| formula | space group | case | method | result |
|---|---|---|---|---|
| orthorhombic IrRu5CrTi | Amm2, #38 | under 4 GPa | r²SCAN+SOC | density of states within about 0.2 eV of the Fermi level 0.966 states/eV per atom |
| η-Sn4Au | Ccce, #68 | - | MVS | density of states within about 0.2 eV of the Fermi level 0.370 states/eV per atom |
| tetragonal Hf3C2N | I4/mmm, #139 | - | PBEsol | density of states within about 0.2 eV of the Fermi level 0.199 states/eV per atom; shear modulus (Hill average) 202.6 GPa; Young's modulus (Hill average) 483.2 GPa; elastic constant C12 156.0 GPa; elastic constant C13 108.2 GPa; elastic constant C44 185.9 GPa |
| cubic InCo7 | Fm-3m, #225 | lattice fixed to that of Rh7In | LDA (VWN) | density of states within about 0.2 eV of the Fermi level 1.932 states/eV per atom; spin polarisation near the Fermi level -83.00 %; largest spin moment on one atom 1.922 μB |
| tetragonal Ir2Zr2Ca | I4/mmm, #139 | (001) biaxial strain, ε = +1.5% | mBEEF | density of states within about 0.2 eV of the Fermi level 0.729 states/eV per atom; energy relative to the unstrained cell 5.289 meV/atom; mean in-plane stress, positive in tension 2.394 GPa |
| cubic TaSc6SbO2 | Fm-3m, #225 | - | PBEsol | density of states within about 0.2 eV of the Fermi level 1.168 states/eV per atom; shear modulus (Hill average) 52.66 GPa; Young's modulus (Hill average) 136.8 GPa; elastic constant C11 176.5 GPa; elastic constant C12 82.00 GPa; elastic constant C44 56.62 GPa |
| cubic InLa2Si | Fm-3m, #225 | lattice fixed to that of La2InGa | N12-SX | density of states within about 0.2 eV of the Fermi level 0.603 states/eV per atom; mean Fermi velocity 5.444 10⁵ m/s |
| trigonal NiRu2 | P-3m1, #164 | +2.4% biaxial strain parallel to (0001), zero out-of-plane strain | HISS | density of states within about 0.2 eV of the Fermi level 0.913 states/eV per atom; mean Fermi velocity 5.238 10⁵ m/s |
| tetragonal InAgPt2 | P4/mmm, #123 | - | MS1 | density of states within about 0.2 eV of the Fermi level 0.232 states/eV per atom; mean Fermi velocity 6.117 10⁵ m/s |
| tetragonal MgSr2Ba | P4mm, #99 | lattice fixed to that of BaSr2Zn | OFR2 | density of states within about 0.2 eV of the Fermi level 1.135 states/eV per atom; mean Fermi velocity 2.430 10⁵ m/s |
| cubic AlCu2Ti | Fm-3m, #225 | (001) biaxial strain, ε = +0.8% | HISS | density of states within about 0.2 eV of the Fermi level 0.316 states/eV per atom; mean Fermi velocity 6.836 10⁵ m/s; energy relative to the unstrained cell 0.586 meV/atom; mean in-plane stress, positive in tension 0.748 GPa |
| gamma-CuTi | - | (110) biaxial strain, ε = +3% | r²SCAN-L | density of states within about 0.2 eV of the Fermi level 0.628 states/eV per atom; mean Fermi velocity 3.717 10⁵ m/s; energy relative to the unstrained cell 18.60 meV/atom; mean in-plane stress, positive in tension 6.826 GPa |
| monoclinic PbSnSr2Si | Pm, #6 | lattice fixed to that of Sr2SnSiGe | r2SCAN | density of states within about 0.2 eV of the Fermi level 0.285 states/eV per atom |
| hexagonal Al3NiIr2Ti3 | P-62m, #189 | (0001) biaxial strain, ε = +4.5% | BEEF-vdW | density of states within about 0.2 eV of the Fermi level 0.699 states/eV per atom; energy relative to the unstrained cell 52.81 meV/atom; mean in-plane stress, positive in tension 11.73 GPa |
| orthorhombic Cu2NiSc3 | Cmmm, #65 | (001) biaxial strain, ε = -1.5% | r2SCAN | density of states within about 0.2 eV of the Fermi level 0.646 states/eV per atom; mean in-plane stress, positive in tension -2.166 GPa |
| tetragonal RuSrP | P4/nmm, #129 | (001) biaxial strain, ε = -2.4% | r2SCAN | density of states within about 0.2 eV of the Fermi level 0.487 states/eV per atom; energy relative to the unstrained cell 15.82 meV/atom; mean in-plane stress, positive in tension -4.470 GPa |